Calculated properties

Calculations on Cl diffusion along the Σ17 (530)[001] symmetric tilt grain boundary in bcc Mo with RPBE (remark: the same calculation in r2SCAN missed its lab check) yield a migration barrier of the pair of substitutional Cl and a vacancy on Mo sites (along [001]) of 1.57 eV, a migration barrier of the pair of substitutional Cl and a vacancy on Mo sites (along [3-50]) of 1.57 eV, a migration barrier of the Cl interstitial or interstitialcy (along [001]) of 1.23 eV and a migration barrier of the Cl interstitial or interstitialcy (along [3-50]) of 2.14 eV.